Simulation summary

| formula | space group | system | theory | result |
|---|---|---|---|---|
| NaPt3B | No. 191 | neutral v(B) center, 30-atom cell, from the pure elements | DFT-PBEsol | energy of formation 1.97 eV |
| Cu4Al3 | No. 12 | - | EAM (force field) | isotropic shear modulus μ (Hill approximation) 54.43 GPa; Hill-averaged Young's modulus 145.4 GPa; Poisson's ratio ν_H in the Hill approximation 0.336; isotropic aggregate V_P 5.960 km/s; polycrystalline transverse sound velocity 2.962 km/s; Debye temperature Θ_D from the average sound velocity 422.9 K |